Calculations on ordered W0.75Mo0.25Si2 (P2/m) (-3% isotropic strain within the (010) plane) with r2SCAN yield a DOS within ~0.4 eV of EF of 0.083 states/eV per atom, a strain energy of 50.27 meV atom⁻¹ and a mean biaxial stress (tension positive) of -21.44 GPa. Calculations on TaNbCN (R3m) with PBEsol yield a DOS within ~0.4 eV of EF of 0.311 states/eV per atom and a relative energy taking the R-3m atomic ordering with 25% unlike-species pairs as zero of -5.668 meV atom⁻¹. Calculations on VNbO4 (Pc) (+1.6% isotropic strain within the (001) plane) with r2SCAN yield a DOS within ~0.4 eV of EF of 0.227 states/eV per atom, a spin polarization near EF of 92.10 % and a largest single-site spin moment (m_max) of 1.735 μ_B. With PBE, we obtain for Pt7NiGe3Si5 (Pm) (+2.4% (001) biaxial strain, out-of-plane dimension fixed) a DOS within ~0.4 eV of EF of 0.290 states/eV per atom.